First-principles data

InPbTe2 (R-3m), Zn substituting for In, 1 in 7 / SevenNet-l3i5 (machine-learned potential) / substitution energy 0.42 eV
Nb6AlAs (Pm-3), P substituting for As, 1 in 4 / SevenNet-0 (machine-learned potential) / substitution energy -0.30 eV
Lu₄P₂S₃ (P-6m2), Si replacing P (site 2 of 2), substituted fraction x = 1/6 / PBE / substitution energy 1.64 eV
Hf2ZrCN2 (P3m1), Bi substituting for Hf (next to 3 C and 3 N), 1 in 8 / r2SCAN (remark: doubtful) / substitution energy 7.22 eV
Mg2Cd2STe3 (Pmm2), In substituting for Cd (next to 4 Te), 1 in 8 / LDA (remark: doubtful: it includes the strain energy of another functional's geometry) / substitution energy 0.62 eV
Hf₅C₂N₃ (C2/m), B replacing N (site 2 of 2), substituted fraction x = 1/9 / SevenNet-0 (machine-learned potential) / substitution energy 2.74 eV
Ta₃NbS₇Se (P3m1), Sb replacing Se, substituted fraction x = 1/4 / r2SCAN+D3(BJ) (remark: doubtful: the cells may differ in a second way, such as a distortion that only some of them made, so their differences needn't come from the stated change) / substitution energy 1.75 eV
Cr3Si-type Mo₃Al, Ag replacing Al, substituted fraction x = 1/8 / MS2 (remark: doubtful: it includes the strain energy of another functional's geometry) / substitution energy 2.46 eV
Janus PtSSe, P replacing S, substituted fraction x = 1/9 / PET-OMAD-S (machine-learned potential) (remark: doubtful: it includes the strain energy of another functional's geometry) / substitution energy 0.16 eV
rock-salt PbS, Sb replacing Pb, substituted fraction x = 1/16 / LAK (remark: doubtful: it includes the strain energy of another functional's geometry) / substitution energy 1.77 eV
2H-AlN, In replacing Al, substituted fraction x = 1/18 / PBE (remark: doubtful: it includes the strain energy of another functional's geometry) / substitution energy 3.63 eV
GeBi2S2Te2, Se substituting for S (6-fold site) in a sheet, 1 in 8 / revTPSS (remark: doubtful: it includes the strain energy of another functional's geometry) / substitution energy 0.01 eV
Sn₄S₇Se (R3m), As replacing S (site 2 of 3), substituted fraction x = 1/14 / LDA / substitution energy 1.99 eV
WO3 (P4/nmm), Ta substituting for W, under -1% of biaxial strain in the (001) plane, 1 in 8 / PET-OMAD-S (machine-learned potential) / substitution energy -0.78 eV
LaCu₂Si₂ (I4/mmm), Zn replacing Cu, substituted fraction x = 1/10 / MACE-MPA-0 (machine-learned potential) / substitution energy 0.20 eV
Pb3CdSe4 (R-3m), Al substituting for Pb (site 1 of 2), 1 in 12 / PBEsol (remark: doubtful) / substitution energy 0.35 eV